Computed values

formula, system, theory, remark, result
the reaction cyclo[C(CH3)CH2CH2CHCH]* → MeCpH* + H* on Ir(100), MeCpH: 1-methylcyclopentadiene, harmonic transition-state theory on rev-vdW-DF2, this method missed its lab check on barriers, "base-10 logarithm of the forward reaction rate constant in s⁻¹ at 200 °C 12.9; base-10 logarithm of the forward reaction rate constant in s⁻¹ at 300 °C 12.9; base-10 logarithm of the forward reaction rate constant in s⁻¹ at 400 °C 12.9; 300 °C reverse rate constant per site at unit coverages, log10(k/s⁻¹) 4.5"
cubic BN, "defect pair of a Mg substitutional on B and a C substitutional on N, charge +1, spin 1/2, about C1 symmetry, nucleus: N with 4 B at 1.55 to 1.57 Å, 2.39 Å from the atom with the most spin", DD-PBE0 on HSE06 geometries, probably depends on the cell's size, isotropic part of the nitrogen-14 hyperfine tensor 4.63 MHz; nitrogen-14 anisotropic hyperfine parameter (A∥ − a)/2 3.87 MHz; ¹⁴N NQCC 0.47 MHz; site spin magnetisation (Voronoi-cell integration) 0.060 electrons
"cleavage of hydrogen from surface-bound AlHCl2, with AlCl2 and H both staying adsorbed, on NiAl(100) terminated by aluminum", -, harmonic transition-state theory on RPBE//rev-vdW-DF2, -, "base-10 logarithm of the forward reaction rate constant in s⁻¹ at 200 °C 10.6; base-10 logarithm of the forward reaction rate constant in s⁻¹ at 300 °C 11.0; base-10 logarithm of the forward reaction rate constant in s⁻¹ at 400 °C 11.3; 300 °C reverse rate constant per site at unit coverages, log10(k/s⁻¹) 8.9; reactive sticking coefficient at 300 °C (log10) 0.0"
CH3CCH2* → CH3CCH* + H* on the Si/Ti-terminated C54-TiSi2(131) surface (lattice parameters a < b < c), -, harmonic transition-state theory on optB88-vdW//rev-vdW-DF2, the same calculation in rev-vdW-DF2 missed its lab check on barriers, "base-10 logarithm of the forward reaction rate constant in s⁻¹ at 200 °C 9.5; base-10 logarithm of the forward reaction rate constant in s⁻¹ at 300 °C 10.2; base-10 logarithm of the forward reaction rate constant in s⁻¹ at 400 °C 10.7; 300 °C reverse rate constant per site at unit coverages, log10(k/s⁻¹) 8.2"